Simulation summary

Within PBE+D3(BJ), orthorhombic NaAlOSe (space group Pmm2) is found to have a formation enthalpy of -1.2 eV/atom. monoclinic Cs3KAg2Sb2 (space group Pm) was studied in RPBE (remark: doubtful: it includes the strain energy of another functional's geometry), where its formation enthalpy equals -0.4 eV/atom. rhombohedral ordered PbTe0.5S0.5 (space group R-3m) was studied in DFT (r2SCAN), where its formation enthalpy equals -0.6 eV/atom. tetragonal LiCuCl2 (space group P4/mmm) was studied in DFT (PBEsol), where its formation enthalpy equals -0.8 eV/atom.